Q: What does transition-state theory on rev-vdW-DF2//r2SCAN+rVV10 give for the reaction Hf(NEtMe)4 → C12H31HfN4* + H* (by C-H scission; Hf(NEtMe)4 = tetrakis(ethylmethylamido)hafnium) at a full inhibitor layer of trimethoxy(propyl)silane (bound by Si(nPr)(OMe)3 → SiC6H15O3* + ½ H2; 1.9 per nm²) on bare ruthenium(0001) (10 Pa gas pressure, 1.57 nm² cell) (remark: not checked against measurements; an unconfirmed saddle; assumes that the H is carried off; the inhibitors move aside, over an unknown barrier; with estimated vibrations)?
A: The common logarithm of the net per-site reaction rate in s⁻¹ at 150 °C, competition from other reactions ignored is -11.4, the common logarithm of the net per-site reaction rate in s⁻¹ at 250 °C, competition from other reactions ignored is -10.6 and the common logarithm of the net per-site reaction rate in s⁻¹ at 350 °C, competition from other reactions ignored is -10.0.

Q: What does transition-state theory on rev-vdW-DF2//r2SCAN+rVV10 give for the reaction [C2H3O2]* + HfCp2Me2 → Me* + [C2H3O2]Hf(C5H5)2Me (HfCp2Me2 = bis(cyclopentadienyl)dimethylhafnium) at a full inhibitor layer of acetic acid (bound by AcOH + NH2* → C2H3O2* + NH3; 4.3 per nm²) on amorphous Si3N4 with 4.3 NH2 and 4.3 NH per 100 Å² of surface (10 Pa gas pressure, 1.16 nm² cell) (remark: not checked against measurements; from a constrained structure, not a true saddle; its edge-sharing tetrahedra may be unusually reactive; one patch of a glass that a learned potential made; other bonds change too; the slab has a lower form; the true top may be higher; with estimated vibrations)?
A: The common logarithm of the net per-site reaction rate in s⁻¹ at 150 °C, competition from other reactions ignored is -24.8, the common logarithm of the net per-site reaction rate in s⁻¹ at 250 °C, competition from other reactions ignored is -20.6 and the common logarithm of the net per-site reaction rate in s⁻¹ at 350 °C, competition from other reactions ignored is -17.8.

Q: What does transition-state theory on rev-vdW-DF2//r2SCAN+rVV10 give for the reaction [C6H5N]H* + Mo(NtBu)2(NMe2)2 → [C6H5N]Mo(NtBu)2(NMe2)* + HNMe2 (Mo(NtBu)2(NMe2)2 = bis(tert-butylimido)bis(dimethylamido)molybdenum) at a full inhibitor layer of aniline (bound by aniline → C6H6N* + ½ H2; 4.5 per nm²), less one molecule per cell, on clean TiN(100) surface (10 Pa gas pressure, 1.78 nm² cell) (remark: not checked against measurements; an unconfirmed saddle; with estimated vibrations)?
A: The common logarithm of the net per-site reaction rate in s⁻¹ at 150 °C, competition from other reactions ignored is -23.8, the common logarithm of the net per-site reaction rate in s⁻¹ at 250 °C, competition from other reactions ignored is -19.8 and the common logarithm of the net per-site reaction rate in s⁻¹ at 350 °C, competition from other reactions ignored is -17.1.

Q: What does transition-state theory on HSE06-D3(BJ)//r2SCAN+rVV10 give for the reaction Ru(tmm)(CO)3 → Ru(tmm)(CO)2* + CO (Ru(tmm)(CO)3 = tricarbonyl(trimethylenemethane)ruthenium) at a full inhibitor layer of aniline (bound by aniline → C6H6N* + H*; 1.4 per nm²) on dried amorphous SiO2, with strained, exposed Si and 1.4 free OH per nm² (1.45 nm² cell, gas at 10 Pa) (remark: not checked against measurements; an unconfirmed saddle; one patch of a glass that a learned potential made; the slab has a lower form; with estimated vibrations)?
A: The common logarithm of the net per-site reaction rate in s⁻¹ at 150 °C, competition from other reactions ignored is -15.4, the common logarithm of the net per-site reaction rate in s⁻¹ at 250 °C, competition from other reactions ignored is -12.6 and the common logarithm of the net per-site reaction rate in s⁻¹ at 350 °C, competition from other reactions ignored is -10.8.

Q: What does transition-state theory on HSE06-D3(BJ)//r2SCAN+rVV10 give for the reaction C2H5S* + H* → EtSH at a full inhibitor layer of ethanethiol (bound by EtSH + OH* → C2H5S* + H2O; 3.3 per nm²) on amorphous HfO2 film surface with an areal OH density of 6.7/nm² (in-plane cell area 1.19 nm²) (remark: r2SCAN+rVV10 missed its lab check on layers' densities and losses; one patch of a glass that a learned potential made; the reference surface relaxed to a lower form)?
A: The common logarithm of the net per-site reaction rate in s⁻¹ at 150 °C, competition from other reactions ignored is -10.3, the common logarithm of the net per-site reaction rate in s⁻¹ at 250 °C, competition from other reactions ignored is -4.9, the common logarithm of the net per-site reaction rate in s⁻¹ at 350 °C, competition from other reactions ignored is -1.3 and the common logarithm of the net per-site reaction rate in s⁻¹ at 450 °C, competition from other reactions ignored is 1.3.

Q: What does transition-state theory on r2SCAN+rVV10 give for the reaction MoCl5 → MoCl5* (between the inhibitors) at a full inhibitor layer of aniline (bound by aniline + OH* → C6H6N* + H2O; 3.6 per nm²) on wz-CoO(0001) with 5.7 bridging OH nm⁻², as a model of the native oxide on cobalt (10 Pa gas pressure, 1.40 nm² cell) (remark: not checked against measurements; from a constrained structure, not a true saddle; its electronic state is in doubt; the adsorbed precursor is ionized, so this holds only at about one per cell; the product can fall back, so it assumes a further step that takes 1 s; the top may be a constrained point on the way into the layer; with estimated vibrations)?
A: The common logarithm of the net per-site reaction rate in s⁻¹ at 250 °C, competition from other reactions ignored is 4.1, the common logarithm of the net per-site reaction rate in s⁻¹ at 400 °C, competition from other reactions ignored is 4.1 and the common logarithm of the net per-site reaction rate in s⁻¹ at 550 °C, competition from other reactions ignored is 3.1.

Task: estimate the transition-state theory on r2SCAN+rVV10 result for the reaction [C6H5N]H* + Ta(NMe2)5 → [C6H5N]Ta(NMe2)4* + HNMe2 (Ta(NMe2)5 = pentakis(dimethylamido)tantalum) at a full inhibitor layer of aniline (bound by aniline → C6H6N* + ½ H2; 2.0 per nm²) on bare tungsten(110) (10 Pa gas pressure, 1.48 nm² cell) (remark: not checked against measurements; an unconfirmed saddle; with estimated vibrations).
Answer: common logarithm of the net per-site reaction rate in s⁻¹ at 150 °C, competition from other reactions ignored -1.4, common logarithm of the net per-site reaction rate in s⁻¹ at 250 °C, competition from other reactions ignored -2.4 and common logarithm of the net per-site reaction rate in s⁻¹ at 350 °C, competition from other reactions ignored -3.0

Task: estimate the transition-state theory on r2SCAN+rVV10 result for the reaction [CHO2]* + Mo(CO)6 → [CHO2]Mo(CO)5* + CO at a full inhibitor layer of HCOOH (bound by HCOOH + OH* → CHO2* + H2O; 4.5 per nm²) on amorphous Al2O3 film surface with an areal OH density of 7.2/nm² (10 Pa gas pressure, 1.11 nm² cell) (remark: not checked against measurements; one patch of a glass that a learned potential made; the slab has a lower form; with estimated vibrations).
Answer: common logarithm of the net per-site reaction rate in s⁻¹ at 150 °C, competition from other reactions ignored -9.4, common logarithm of the net per-site reaction rate in s⁻¹ at 250 °C, competition from other reactions ignored -7.6 and common logarithm of the net per-site reaction rate in s⁻¹ at 350 °C, competition from other reactions ignored -6.3